Formula, Symmetry, Functional, Result
Nb-V-Cr compound NbV5Cr6, Immm, DFT-r2SCAN, mean Bader charge (Nb) 0.18 e; mean Bader charge (V) 0.47 e; mean Bader charge (Cr) -0.42 e
C4H14B5NO11, P-1, r2SCAN+rVV10, mean Bader charge (C) 0.39 e; mean Bader charge (H) 0.29 e; mean Bader charge (B) 2.43 e; mean Bader charge (O) -1.52 e; mean Bader charge (N) -1.12 e
Y-Ru-In-Sn compound Y3RuIn3Sn2, P-62m, DFT-r2SCAN, mean Bader charge (Y) 1.61 e; mean Bader charge (Ru) -1.39 e; mean Bader charge (In) -0.13 e; mean Bader charge (Sn) -1.52 e
cesium lithium copper bromide (Cs3LiCu2Br8), C2/m, r2SCAN+U+rVV10, mean Bader charge (Cs) 0.86 e; mean Bader charge (Li) 0.91 e; mean Bader charge (Cu) 0.78 e; mean Bader charge (Br) -0.63 e